PET-OMat-S (machine-learned potential) run on PdCu (Pnma) finished: total energy with respect to the CsCl structure type = 22.75 meV atom⁻¹